Relaxed structures from a DFT study of Pt on Mg's site in MgZnO2 (Pmc21)

They can include metastable forms and reference structures, such as a clean host or a free molecule. Learned potentials proposed many of the starting structures, and made any amorphous part.

A periodic cell (Mg15O32PtZn16, charge +4), relaxed in HSE06:
64
Lattice="-6.5291 5.614 5.1527 -6.5291 5.614 -5.1527 -6.5291 -5.614 5.1527" pbc="T T T"
Mg -6.526 4.541 -2.555
Mg -9.78 4.664 -2.572
O -8.159 3.761 -1.977
O -4.893 3.761 -1.977
O -9.781 6.528 -1.942
Mg -9.665 0.892 -0.086
Mg -3.387 0.892 -0.085
Zn -11.434 3.978 -0.1
Zn -11.164 9.209 -0.111
Mg -6.526 0.991 -0.002
Zn -8.148 3.737 0.015
Zn -4.904 3.737 0.015
Mg -9.778 6.545 0.048
Mg -13.055 6.604 0.012
Pt -13.054 0.933 0.331
O -11.479 1.836 0.464
O -13.057 10.355 0.469
O -8.171 1.872 0.599
O -4.881 1.873 0.599
O -13.055 4.699 0.626
O -9.797 4.663 0.593
O -11.415 7.473 0.608
O -6.526 4.712 0.657
O -13.055 0.935 2.374
Mg -6.526 -0.922 2.534
Mg -9.8 4.654 2.548
Mg -9.801 -0.95 2.581
Zn -8.137 1.838 2.568
Zn -4.915 1.838 2.568
Mg -13.055 4.687 2.61
Zn -14.673 7.487 2.592
Zn -11.437 7.487 2.592
Zn -14.803 1.934 2.708
Zn -11.307 1.934 2.708
Mg -6.526 4.601 2.655
O -8.146 -1.848 3.143
O -4.907 -1.848 3.143
O -16.318 6.52 3.141
O -9.792 6.52 3.142
O -9.8 0.914 3.211
O -6.526 0.917 3.201
O -8.184 3.734 3.151
O -4.868 3.734 3.151
O -14.681 3.752 3.184
O -11.429 3.751 3.184
O -13.055 6.554 3.185
Zn -8.415 3.596 5.042
Zn -8.147 -1.635 5.052
Mg -9.803 0.932 5.201
Zn -14.652 3.769 5.187
Zn -11.458 3.768 5.187
Mg -13.055 0.957 5.428
O -8.101 -3.779 5.617
O -9.784 -0.951 5.746
O -13.055 4.729 5.734
O -14.679 1.871 5.777
O -11.431 1.872 5.777
O -8.166 1.86 5.761
O -16.319 4.708 5.764
O -9.791 4.708 5.764
Mg -9.781 -0.96 7.7
Zn -14.751 1.909 7.778
Zn -11.359 1.909 7.778
O -13.055 0.914 8.635

A periodic cell (Mg15O32PtZn16), relaxed in HSE06 with forces of up to 0.31 eV/Å left:
64
Lattice="-6.5291 5.614 5.1527 -6.5291 5.614 -5.1527 -6.5291 -5.614 5.1527" pbc="T T T"
Mg -6.564 4.724 -2.442
O -8.193 3.746 -1.989
O -4.916 3.757 -2.02
O -9.822 6.528 -1.973
Mg -9.668 0.921 -0.062
Zn -11.403 3.875 -0.05
Mg -3.262 0.889 -0.019
Mg -6.481 0.952 0.001
Zn -8.187 3.725 -0.002
Zn -4.883 3.713 -0.028
Mg -9.839 6.62 -0.009
Zn -11.487 9.426 0.029
Pt -12.728 1.152 0.495
O -8.101 1.844 0.589
O -4.846 1.84 0.591
O -6.524 4.566 0.571
O -13.071 4.689 0.598
O -9.78 4.756 0.594
O -11.483 7.527 0.58
O -11.046 2.062 0.681
O -13.204 10.417 0.661
Mg -6.553 4.613 2.55
Mg -9.8 -0.964 2.58
Mg -6.559 -0.977 2.57
Mg -3.28 -0.952 2.569
Zn -8.178 1.853 2.567
Zn -4.912 1.87 2.575
Mg -13.073 4.658 2.577
Mg -9.812 4.652 2.559
Zn -14.672 7.493 2.564
Zn -11.443 7.487 2.566
Zn -14.662 1.824 2.73
Zn -11.45 1.842 2.832
O -14.707 3.746 3.137
O -16.298 6.511 3.141
O -8.181 -1.882 3.203
O -4.91 -1.857 3.153
O -9.777 0.888 3.214
O -6.537 0.899 3.167
O -8.19 3.736 3.165
O -4.928 3.747 3.204
O -11.446 3.767 3.172
O -13.06 6.527 3.18
O -9.824 6.525 3.175
O -13.082 0.92 3.462
Mg -6.546 0.958 5.132
Zn -8.243 3.746 5.136
Zn -14.715 3.76 5.131
Zn -8.139 -1.954 5.177
Mg -9.756 0.912 5.184
Zn -11.462 3.736 5.163
Mg -13.076 0.94 5.502
O -14.79 1.929 5.713
O -11.339 1.881 5.706
O -8.143 1.878 5.736
O -8.141 -3.917 5.802
O -9.766 -0.984 5.755
O -16.356 4.713 5.757
O -13.089 4.697 5.754
O -9.84 4.676 5.763
Mg -9.825 -0.984 7.723
O -13.075 0.91 7.716
Zn -14.734 1.87 7.718
Zn -11.408 1.866 7.732

A periodic cell (Mg15O32PtZn16, charge +1, net moment 1 μB), relaxed in HSE06 with forces of up to 0.12 eV/Å left:
64
Lattice="-6.5291 5.614 5.1527 -6.5291 5.614 -5.1527 -6.5291 -5.614 5.1527" pbc="T T T"
Mg -6.554 4.481 -2.631
Mg -9.781 4.675 -2.576
O -4.901 3.736 -1.971
O -9.744 6.547 -1.958
O -8.187 3.734 -1.949
Zn -11.439 3.959 -0.082
Mg -3.259 0.937 -0.023
Mg -9.783 0.986 -0.026
Mg -6.526 0.974 -0.016
Zn -4.897 3.726 0.023
Zn -8.174 3.753 0.037
Mg -13.071 6.62 0.013
Mg -9.755 6.621 0.02
Zn -11.413 9.327 -0.038
Pt -12.833 0.783 0.388
O -13.234 10.025 0.542
O -4.884 1.847 0.588
O -8.157 1.866 0.585
O -11.317 2.14 0.555
O -6.524 4.729 0.627
O -13.079 4.756 0.614
O -9.774 4.762 0.588
O -11.408 7.481 0.598
O -12.96 0.854 2.54
Zn -14.73 1.914 2.516
Mg -9.808 4.69 2.545
Mg -9.812 -0.961 2.579
Mg -6.544 -0.919 2.554
Zn -8.142 1.845 2.56
Zn -4.879 1.848 2.57
Zn -11.273 1.986 2.561
Mg -16.317 4.647 2.579
Mg -6.53 4.642 2.643
Mg -13.067 4.679 2.583
Zn -14.704 7.472 2.577
Zn -11.398 7.467 2.583
O -8.154 -1.855 3.141
O -4.91 -1.827 3.108
O -8.203 3.738 3.102
O -9.789 0.913 3.193
O -6.515 0.935 3.192
O -14.679 3.736 3.193
O -4.887 3.73 3.151
O -11.431 3.794 3.202
O -16.329 6.52 3.17
O -9.752 6.54 3.169
O -13.052 6.554 3.169
Zn -8.138 -1.813 5.122
Zn -8.368 3.635 5.056
Mg -13.051 0.947 5.176
Mg -9.825 0.917 5.174
Zn -14.71 3.762 5.187
Zn -11.474 3.761 5.195
O -8.191 -3.693 5.701
O -13.093 4.724 5.746
O -9.799 -0.943 5.761
O -8.216 1.82 5.751
O -14.626 1.867 5.793
O -11.46 1.85 5.756
O -16.369 4.723 5.753
O -9.838 4.7 5.762
Zn -14.621 1.859 7.84
Zn -11.414 1.888 7.786
O -12.962 0.864 8.633

A periodic cell (Mg15O32PtZn16, charge +4), relaxed in DD-RSH-CAM with forces of up to 0.21 eV/Å left:
64
Lattice="-6.5291 5.614 5.1527 -6.5291 5.614 -5.1527 -6.5291 -5.614 5.1527" pbc="T T T"
Mg -9.775 4.674 -2.573
Mg -6.526 4.56 -2.547
O -8.153 3.771 -1.985
O -4.9 3.771 -1.985
O -9.769 6.532 -1.942
Mg -9.644 0.868 -0.088
Mg -3.408 0.868 -0.087
Zn -11.434 4.005 -0.104
Zn -11.155 9.205 -0.113
Mg -6.526 0.981 -0.003
Zn -8.152 3.733 0.016
Zn -4.9 3.733 0.016
Mg -9.771 6.543 0.045
Mg -13.055 6.609 0.008
Pt -13.052 0.927 0.312
O -11.498 1.81 0.438
O -13.057 10.377 0.472
O -8.169 1.863 0.592
O -4.883 1.863 0.592
O -13.055 4.716 0.628
O -9.793 4.672 0.597
O -11.408 7.465 0.599
O -6.526 4.7 0.676
O -13.056 0.938 2.327
Mg -6.526 -0.912 2.534
Mg -9.803 4.662 2.545
Mg -9.806 -0.94 2.58
Zn -8.143 1.835 2.566
Zn -4.909 1.835 2.566
Mg -13.055 4.696 2.607
Zn -14.669 7.488 2.586
Zn -11.441 7.488 2.587
Zn -14.789 1.934 2.701
Zn -11.322 1.934 2.7
Mg -6.526 4.581 2.665
O -8.15 -1.832 3.142
O -4.902 -1.832 3.142
O -8.192 3.734 3.149
O -4.86 3.734 3.149
O -9.812 0.919 3.21
O -6.526 0.921 3.202
O -14.68 3.754 3.179
O -11.43 3.753 3.179
O -16.309 6.519 3.153
O -9.801 6.519 3.154
O -13.055 6.553 3.189
Zn -8.147 -1.609 5.049
Zn -8.425 3.592 5.04
Mg -9.811 0.929 5.197
Zn -14.644 3.762 5.188
Zn -11.466 3.762 5.188
Mg -13.055 0.944 5.523
O -8.082 -3.805 5.591
O -9.789 -0.942 5.75
O -13.055 4.728 5.742
O -14.677 1.865 5.79
O -11.433 1.865 5.79
O -8.173 1.851 5.752
O -16.31 4.7 5.767
O -9.801 4.7 5.767
Mg -9.779 -0.952 7.698
Zn -14.768 1.919 7.796
Zn -11.342 1.919 7.796
O -13.055 0.904 8.636

A periodic cell (Mg15O32PtZn16, charge +3, net moment 1 μB), relaxed in DD-RSH-CAM with forces of up to 0.29 eV/Å left:
64
Lattice="-6.5291 5.614 5.1527 -6.5291 5.614 -5.1527 -6.5291 -5.614 5.1527" pbc="T T T"
Mg -6.534 4.512 -2.607
Mg -9.773 4.674 -2.575
O -8.161 3.755 -1.976
O -4.9 3.757 -1.982
O -9.748 6.542 -1.96
Mg -9.711 0.923 -0.052
Mg -3.334 0.902 -0.052
Zn -11.446 3.959 -0.083
Zn -11.257 9.248 -0.084
Mg -6.523 0.977 -0.005
Zn -8.16 3.74 0.02
Zn -4.894 3.734 0.016
Mg -13.058 6.612 0.009
Mg -9.766 6.56 0.028
Pt -13.019 0.849 0.319
O -11.507 1.958 0.472
O -13.11 10.199 0.481
O -8.169 1.863 0.591
O -4.871 1.858 0.589
O -13.057 4.744 0.629
O -9.795 4.693 0.596
O -11.403 7.465 0.598
O -6.524 4.696 0.672
O -13.034 0.881 2.339
Mg -6.529 -0.909 2.537
Mg -9.812 -0.941 2.579
Zn -8.151 1.84 2.568
Zn -4.895 1.841 2.567
Zn -14.756 1.93 2.622
Zn -11.328 1.947 2.618
Mg -13.056 4.696 2.601
Mg -9.804 4.671 2.552
Zn -14.686 7.475 2.586
Zn -11.423 7.475 2.589
Mg -6.53 4.589 2.665
O -8.153 -1.827 3.141
O -4.904 -1.82 3.135
O -8.198 3.731 3.137
O -4.864 3.732 3.146
O -9.823 0.925 3.196
O -6.523 0.93 3.197
O -14.678 3.747 3.179
O -11.432 3.759 3.183
O -16.322 6.521 3.175
O -9.783 6.526 3.176
O -13.054 6.555 3.187
Zn -8.128 -1.678 5.076
Zn -8.36 3.622 5.06
Mg -9.816 0.929 5.183
Zn -14.673 3.772 5.185
Zn -11.455 3.767 5.187
Mg -13.055 0.942 5.501
O -8.039 -3.727 5.623
O -8.187 1.841 5.75
O -13.064 4.724 5.741
O -9.78 -0.943 5.751
O -14.673 1.872 5.796
O -11.435 1.866 5.794
O -16.342 4.72 5.761
O -9.795 4.705 5.765
Mg -9.781 -0.95 7.71
Zn -14.732 1.909 7.812
Zn -11.368 1.915 7.809
O -13.04 0.878 8.609

A periodic cell (Mg15O32PtZn16, charge +1, net moment 3 μB), relaxed in DD-RSH-CAM with forces of up to 0.13 eV/Å left:
64
Lattice="-6.5291 5.614 5.1527 -6.5291 5.614 -5.1527 -6.5291 -5.614 5.1527" pbc="T T T"
Mg -9.789 4.669 -2.563
Mg -6.528 4.649 -2.493
O -8.169 3.75 -1.976
O -4.887 3.75 -1.977
O -9.797 6.53 -1.953
Pt -13.058 0.94 0.024
Mg -9.743 0.931 0.004
Mg -3.314 0.931 0.004
Mg -6.528 0.953 0.016
Zn -8.167 3.736 0.01
Zn -4.89 3.736 0.01
Zn -11.415 3.812 0
Mg -13.057 6.564 0.017
Mg -9.791 6.555 0.012
Zn -11.367 9.307 -0.002
O -11.35 1.902 0.634
O -8.153 1.859 0.606
O -4.904 1.86 0.606
O -13.057 4.693 0.622
O -9.783 4.699 0.626
O -6.528 4.694 0.593
O -11.419 7.453 0.605
O -13.057 10.214 0.658
Mg -6.528 4.615 2.546
Mg -9.797 -0.945 2.59
Mg -6.528 -0.945 2.588
Zn -8.154 1.859 2.593
Zn -4.902 1.859 2.593
Mg -16.328 4.669 2.59
Mg -13.057 4.674 2.594
Mg -9.787 4.669 2.59
Zn -14.683 7.479 2.594
Zn -11.431 7.479 2.594
Zn -14.705 1.884 2.667
Zn -11.409 1.884 2.669
O -8.161 -1.857 3.174
O -4.895 -1.858 3.175
O -13.057 0.924 3.182
O -9.788 0.916 3.2
O -6.528 0.915 3.204
O -14.692 3.771 3.176
O -11.423 3.771 3.176
O -8.157 3.755 3.177
O -4.9 3.755 3.177
O -16.327 6.535 3.199
O -13.057 6.535 3.201
O -9.786 6.535 3.199
Zn -8.171 -1.801 5.152
Mg -9.794 0.942 5.165
Mg -13.057 0.951 5.167
Zn -8.218 3.694 5.151
Zn -14.679 3.76 5.164
Zn -11.436 3.76 5.164
O -14.691 1.865 5.729
O -11.423 1.865 5.729
O -8.237 -3.71 5.785
O -9.804 -0.915 5.778
O -8.166 1.84 5.757
O -16.324 4.695 5.774
O -13.057 4.703 5.776
O -9.791 4.695 5.774
Zn -14.745 1.902 7.699
Zn -11.369 1.902 7.699
O -13.057 0.917 8.253

A periodic cell (Mg15O32PtZn16, net moment 2 μB), relaxed in DD-RSH-CAM with forces of up to 0.18 eV/Å left:
64
Lattice="-6.5291 5.614 5.1527 -6.5291 5.614 -5.1527 -6.5291 -5.614 5.1527" pbc="T T T"
Mg -9.798 4.68 -2.568
Mg -6.543 4.606 -2.511
O -8.197 3.747 -1.956
O -4.89 3.747 -1.955
O -9.795 6.543 -1.959
Mg -9.812 0.968 0.012
Mg -6.544 0.963 0.007
Mg -3.276 0.967 0.012
Zn -8.185 3.738 0.027
Zn -4.902 3.738 0.028
Zn -11.443 3.831 -0.009
Mg -13.073 6.596 0.021
Mg -9.777 6.558 0.008
Zn -11.377 9.286 -0.006
Pt -13.074 0.803 0.127
O -8.173 1.854 0.602
O -4.914 1.853 0.602
O -11.358 2 0.631
O -13.072 4.741 0.619
O -9.788 4.715 0.627
O -6.543 4.692 0.604
O -11.401 7.421 0.603
O -13.072 9.942 0.701
Mg -9.819 -0.934 2.585
Mg -6.543 -0.921 2.585
Zn -14.706 1.908 2.617
Zn -11.44 1.908 2.618
Zn -8.183 1.864 2.586
Zn -4.905 1.865 2.586
Mg -6.543 4.649 2.575
Mg -13.073 4.692 2.583
Mg -9.805 4.684 2.59
Zn -14.714 7.483 2.587
Zn -11.43 7.483 2.587
O -8.177 -1.825 3.155
O -4.91 -1.825 3.155
O -13.073 0.905 3.167
O -9.822 0.93 3.194
O -6.544 0.94 3.202
O -14.701 3.791 3.189
O -11.444 3.792 3.189
O -8.181 3.753 3.163
O -4.905 3.753 3.164
O -16.349 6.546 3.203
O -9.795 6.545 3.203
O -13.072 6.553 3.194
Zn -8.173 -1.782 5.144
Zn -8.238 3.673 5.146
Mg -9.84 0.944 5.161
Mg -13.073 0.951 5.167
Zn -14.698 3.773 5.176
Zn -11.448 3.773 5.176
O -14.694 1.88 5.739
O -11.451 1.88 5.739
O -8.26 -3.613 5.783
O -9.829 -0.898 5.78
O -8.215 1.807 5.755
O -16.345 4.712 5.771
O -13.073 4.72 5.776
O -9.8 4.711 5.771
Mg -9.811 -0.93 7.744
Zn -14.715 1.901 7.74
Zn -11.429 1.9 7.741
O -13.072 0.92 8.249

A periodic cell (Mg15O32PtZn16, charge -1, net moment 1 μB), relaxed in DD-RSH-CAM with forces of up to 0.13 eV/Å left:
64
Lattice="-6.5291 5.614 5.1527 -6.5291 5.614 -5.1527 -6.5291 -5.614 5.1527" pbc="T T T"
Mg -9.761 4.682 -2.592
Mg -6.495 4.699 -2.457
O -8.157 3.753 -1.993
O -4.839 3.757 -1.971
O -9.77 6.534 -1.98
Mg -9.87 0.957 0.01
Mg -6.54 0.965 -0.016
Mg -3.242 0.992 -0.011
Zn -11.447 3.711 0.018
Zn -8.166 3.715 -0.009
Zn -4.855 3.734 0.008
Mg -9.763 6.523 -0.019
Mg -13.024 6.601 -0.017
Zn -11.286 9.282 -0.043
Pt -13.488 0.647 0.454
O -8.192 1.828 0.57
O -4.901 1.838 0.572
O -6.52 4.575 0.574
O -9.782 4.669 0.605
O -13.028 4.754 0.593
O -11.37 7.414 0.578
O -11.472 1.867 0.655
O -12.913 9.952 0.714
Mg -9.777 -0.927 2.555
Mg -6.491 -0.925 2.564
Zn -11.482 1.865 2.643
Zn -8.155 1.869 2.55
Zn -4.858 1.866 2.55
Mg -16.291 4.695 2.556
Mg -13.034 4.7 2.555
Mg -9.764 4.683 2.57
Mg -6.502 4.651 2.554
Zn -14.681 7.492 2.565
Zn -11.404 7.504 2.559
Zn -14.618 1.877 2.677
O -8.134 -1.805 3.136
O -11.408 3.798 3.141
O -4.849 3.753 3.133
O -4.867 -1.826 3.173
O -9.781 0.933 3.155
O -6.508 0.944 3.168
O -8.141 3.749 3.158
O -14.656 3.808 3.164
O -16.311 6.553 3.196
O -13.041 6.561 3.171
O -9.776 6.552 3.178
O -13.027 0.936 3.439
Zn -8.147 -1.72 5.116
Mg -9.783 0.987 5.111
Zn -8.138 3.724 5.146
Zn -14.655 3.777 5.143
Zn -11.398 3.794 5.122
Mg -13.033 0.954 5.474
O -8.147 1.84 5.726
O -14.758 1.921 5.699
O -11.324 1.954 5.699
O -9.753 4.726 5.745
O -8.334 -3.477 5.816
O -9.807 -0.842 5.751
O -16.291 4.714 5.75
O -13.026 4.726 5.755
O -13.029 0.943 7.659
Zn -14.687 1.907 7.72
Zn -11.38 1.911 7.707

A periodic cell (Mg15O32PtZn16, charge -2), relaxed in DD-RSH-CAM with forces of up to 0.15 eV/Å left:
64
Lattice="-6.5291 5.614 5.1527 -6.5291 5.614 -5.1527 -6.5291 -5.614 5.1527" pbc="T T T"
Mg -6.508 4.721 -2.481
O -8.162 3.756 -1.974
O -4.845 3.759 -1.972
O -9.779 6.539 -1.97
Mg -6.501 0.948 -0.033
Mg -3.244 0.915 -0.007
Mg -9.775 0.969 0.003
Zn -8.163 3.718 0.01
Zn -4.846 3.731 0.007
Zn -11.4 3.759 0.021
Mg -9.757 6.56 -0.019
Zn -11.3 9.324 -0.045
Pt -0.688 0.531 0.507
O -8.106 1.828 0.567
O -4.888 1.833 0.564
O -6.508 4.572 0.596
O -9.738 4.738 0.61
O -13.028 4.78 0.578
O -11.371 7.442 0.568
O -11.151 2.027 0.713
O -12.914 9.944 0.721
Mg -3.234 -0.927 2.549
Zn -8.159 1.865 2.546
Zn -4.853 1.866 2.539
Mg -13.044 4.694 2.536
Zn -14.675 7.512 2.549
Zn -11.406 7.51 2.549
Mg -9.778 -0.928 2.554
Mg -6.493 -0.928 2.561
Zn -14.602 1.835 2.633
Zn -11.459 1.855 2.593
Mg -6.518 4.645 2.58
Mg -9.789 4.667 2.564
O -8.135 -1.814 3.128
O -8.164 3.739 3.146
O -14.657 3.788 3.148
O -11.44 3.801 3.143
O -4.848 3.754 3.128
O -4.872 -1.82 3.178
O -9.752 0.91 3.181
O -6.5 0.942 3.165
O -16.287 6.542 3.184
O -9.801 6.539 3.167
O -13.043 6.557 3.153
O -12.992 0.945 3.451
Zn -8.132 -1.729 5.103
Mg -9.78 0.994 5.122
Mg -6.502 1.022 5.129
Zn -11.475 3.733 5.111
Zn -14.665 3.759 5.13
Zn -8.197 3.802 5.158
Mg -13.027 0.942 5.484
O -9.794 -0.842 5.749
O -14.745 1.92 5.719
O -11.334 1.915 5.728
O -8.153 1.87 5.721
O -16.276 4.717 5.746
O -8.404 -3.464 5.788
O -13.065 4.719 5.754
O -9.914 4.657 5.76
Mg -9.759 -0.93 7.698
O -13.027 0.934 7.676
Zn -11.379 1.909 7.736
Zn -14.689 1.883 7.753

A periodic cell (Mg15O32PtZn16), relaxed in DD-RSH-CAM with forces of up to 0.31 eV/Å left:
64
Lattice="-6.5291 5.614 5.1527 -6.5291 5.614 -5.1527 -6.5291 -5.614 5.1527" pbc="T T T"
Mg -6.56 4.725 -2.435
O -8.191 3.751 -1.99
O -4.909 3.761 -2.016
O -9.827 6.524 -1.954
Mg -9.687 0.923 -0.047
Mg -6.498 0.94 0.002
Mg -3.274 0.888 -0.016
Zn -8.185 3.722 -0.002
Zn -4.879 3.707 -0.022
Zn -11.391 3.844 -0.037
Mg -9.841 6.598 0.001
Zn -11.483 9.415 0.022
Pt -12.815 1.145 0.503
O -8.111 1.837 0.586
O -4.866 1.828 0.587
O -6.523 4.566 0.553
O -13.07 4.67 0.599
O -9.781 4.742 0.607
O -11.481 7.516 0.581
O -11.087 2.015 0.687
O -13.194 10.424 0.678
Mg -6.546 4.631 2.523
Mg -9.798 -0.955 2.579
Mg -6.551 -0.967 2.581
Mg -3.275 -0.942 2.568
Zn -8.164 1.856 2.57
Zn -4.909 1.867 2.577
Mg -13.07 4.661 2.575
Mg -9.8 4.667 2.566
Zn -14.674 7.491 2.566
Zn -11.44 7.487 2.571
Zn -14.674 1.828 2.739
Zn -11.426 1.854 2.832
O -14.704 3.756 3.146
O -8.179 -1.876 3.195
O -4.901 -1.855 3.154
O -9.763 0.891 3.217
O -6.532 0.902 3.183
O -8.177 3.746 3.163
O -11.436 3.78 3.17
O -4.927 3.755 3.193
O -16.301 6.52 3.155
O -13.058 6.525 3.183
O -9.817 6.53 3.18
O -13.068 0.929 3.438
Mg -6.543 0.942 5.142
Zn -14.715 3.763 5.14
Zn -8.225 3.754 5.142
Zn -8.157 -1.947 5.173
Mg -9.75 0.908 5.176
Zn -11.455 3.748 5.163
Mg -13.069 0.935 5.482
O -14.79 1.918 5.694
O -11.331 1.883 5.68
O -8.141 1.872 5.734
O -8.184 -3.912 5.813
O -9.771 -0.974 5.765
O -16.359 4.71 5.759
O -13.084 4.694 5.767
O -9.831 4.677 5.765
Mg -9.818 -0.969 7.728
O -13.066 0.921 7.673
Zn -14.728 1.871 7.701
Zn -11.4 1.872 7.701

A periodic cell (Mg15O32PtZn16), relaxed in DD-RSH-CAM:
64
Lattice="-6.5291 5.614 5.1527 -6.5291 5.614 -5.1527 -6.5291 -5.614 5.1527" pbc="T T T"
Mg -6.544 4.698 -2.429
O -8.189 3.746 -1.986
O -4.888 3.75 -2.002
O -9.816 6.521 -1.962
Mg -9.727 0.936 -0.023
Mg -6.511 0.948 0.003
Mg -3.276 0.914 -0.01
Zn -8.184 3.72 -0.001
Zn -4.877 3.711 -0.014
Zn -11.4 3.832 -0.02
Mg -9.825 6.579 -0.005
Zn -11.444 9.359 0.012
Pt -12.901 1.043 0.407
O -8.134 1.838 0.591
O -4.878 1.832 0.591
O -6.525 4.574 0.55
O -13.063 4.683 0.605
O -9.778 4.728 0.615
O -11.458 7.477 0.587
O -11.195 1.991 0.699
O -13.132 10.262 0.697
Mg -6.539 4.625 2.523
Mg -9.796 -0.95 2.575
Mg -6.543 -0.961 2.582
Mg -3.271 -0.948 2.574
Zn -8.165 1.855 2.574
Zn -4.902 1.861 2.576
Mg -13.064 4.673 2.578
Mg -9.79 4.671 2.576
Zn -14.684 7.485 2.573
Zn -11.433 7.481 2.576
Zn -14.671 1.853 2.747
Zn -11.433 1.867 2.802
O -8.174 -1.865 3.186
O -4.9 -1.854 3.165
O -9.772 0.897 3.207
O -6.531 0.907 3.183
O -8.169 3.743 3.166
O -4.914 3.749 3.183
O -14.699 3.777 3.156
O -11.431 3.79 3.171
O -16.319 6.531 3.177
O -13.06 6.535 3.187
O -9.799 6.537 3.186
O -13.06 0.926 3.405
Mg -6.536 0.942 5.145
Zn -8.215 3.715 5.144
Zn -14.705 3.776 5.147
Zn -8.164 -1.883 5.164
Mg -9.764 0.918 5.166
Zn -11.439 3.77 5.161
Mg -13.066 0.944 5.469
O -8.148 1.844 5.742
O -14.786 1.923 5.684
O -11.334 1.902 5.675
O -8.228 -3.785 5.83
O -9.788 -0.947 5.771
O -16.357 4.713 5.76
O -13.072 4.703 5.771
O -9.798 4.693 5.767
Mg -9.814 -0.954 7.734
O -13.062 0.919 7.663
Zn -14.723 1.883 7.692
Zn -11.4 1.883 7.691

A periodic cell (Mg15O32PtZn16, charge +1, net moment 1 μB), relaxed in DD-RSH-CAM:
64
Lattice="-6.5291 5.614 5.1527 -6.5291 5.614 -5.1527 -6.5291 -5.614 5.1527" pbc="T T T"
Mg -6.55 4.52 -2.674
Mg -9.774 4.687 -2.577
O -8.167 3.755 -1.962
O -4.915 3.751 -1.984
O -9.73 6.554 -1.961
Zn -11.427 3.949 -0.068
Mg -3.289 0.919 -0.023
Mg -9.753 0.97 -0.026
Mg -6.523 0.96 -0.011
Zn -8.168 3.746 0.033
Zn -4.904 3.725 0.018
Mg -9.756 6.609 0.016
Zn -11.404 9.308 -0.032
Pt -12.852 0.814 0.302
O -11.294 2.11 0.502
O -13.217 10.05 0.502
O -4.893 1.845 0.588
O -8.144 1.858 0.584
O -13.076 4.743 0.619
O -9.764 4.761 0.594
O -11.412 7.462 0.592
O -6.527 4.698 0.683
O -12.947 0.868 2.347
Zn -14.716 1.906 2.476
Zn -11.288 1.976 2.523
Mg -9.81 4.688 2.546
Mg -9.82 -0.942 2.579
Mg -6.544 -0.913 2.555
Zn -8.147 1.845 2.563
Zn -4.876 1.844 2.571
Mg -16.314 4.654 2.575
Mg -13.065 4.68 2.583
Zn -14.688 7.479 2.576
Zn -11.417 7.472 2.581
Mg -6.532 4.606 2.691
O -8.164 -1.828 3.149
O -4.903 -1.8 3.119
O -8.217 3.732 3.118
O -9.801 0.924 3.194
O -6.516 0.935 3.195
O -14.677 3.727 3.179
O -4.87 3.725 3.161
O -11.433 3.781 3.189
O -16.3 6.517 3.182
O -13.055 6.543 3.18
O -9.787 6.53 3.181
Zn -8.152 -1.806 5.129
Zn -8.353 3.638 5.076
Mg -9.823 0.918 5.17
Mg -6.545 0.985 5.163
Zn -14.71 3.761 5.178
Zn -11.468 3.761 5.184
Mg -13.054 0.945 5.5
O -8.226 -3.705 5.655
O -8.21 1.812 5.747
O -13.092 4.713 5.749
O -9.812 -0.935 5.764
O -14.661 1.88 5.831
O -11.434 1.864 5.791
O -16.368 4.719 5.757
O -9.839 4.694 5.768
Zn -11.37 1.911 7.831
Zn -14.675 1.88 7.886
O -12.971 0.88 8.527

A periodic cell (Mg15O32PtZn16, charge +2, net moment 2 μB), relaxed in HSE06:
64
Lattice="-6.5291 5.614 5.1527 -6.5291 5.614 -5.1527 -6.5291 -5.614 5.1527" pbc="T T T"
Mg -6.526 4.538 -2.645
Mg -9.777 4.668 -2.57
O -8.151 3.76 -1.973
O -4.901 3.76 -1.973
O -9.777 6.536 -1.95
Zn -11.423 3.875 -0.055
Zn -11.297 9.278 -0.061
Mg -9.716 0.922 -0.047
Mg -3.337 0.921 -0.047
Mg -6.526 0.969 -0.004
Zn -8.15 3.741 0.02
Zn -4.902 3.741 0.02
Mg -13.055 6.584 0.014
Mg -9.779 6.566 0.029
Pt -13.054 0.929 0.303
O -11.332 1.935 0.51
O -13.056 10.158 0.488
O -8.153 1.866 0.594
O -4.899 1.865 0.595
O -13.055 4.7 0.62
O -9.783 4.693 0.596
O -11.413 7.465 0.604
O -6.526 4.713 0.668
O -13.055 0.92 2.361
Mg -9.805 -0.946 2.583
Mg -6.526 -0.929 2.552
Zn -8.146 1.848 2.572
Zn -4.906 1.848 2.572
Zn -14.804 1.938 2.57
Zn -11.307 1.938 2.571
Mg -13.055 4.67 2.596
Mg -9.8 4.661 2.558
Zn -14.679 7.484 2.585
Zn -11.431 7.484 2.586
Mg -6.526 4.621 2.675
O -8.154 -1.838 3.144
O -4.898 -1.838 3.144
O -8.187 3.736 3.146
O -4.865 3.735 3.146
O -9.803 0.922 3.202
O -6.526 0.922 3.196
O -14.683 3.749 3.185
O -11.427 3.749 3.185
O -16.312 6.523 3.159
O -13.055 6.541 3.18
O -9.798 6.523 3.159
Zn -8.158 -1.739 5.098
Zn -8.285 3.664 5.091
Mg -9.803 0.952 5.182
Zn -14.675 3.759 5.179
Zn -11.436 3.759 5.179
Mg -13.055 0.96 5.429
O -8.25 -3.68 5.663
O -9.799 -0.921 5.749
O -13.055 4.709 5.742
O -14.678 1.87 5.791
O -11.432 1.87 5.79
O -8.168 1.851 5.756
O -16.321 4.701 5.764
O -9.79 4.701 5.764
Mg -9.782 -0.953 7.711
Zn -14.725 1.898 7.81
Zn -11.384 1.898 7.809
O -13.054 0.92 8.564
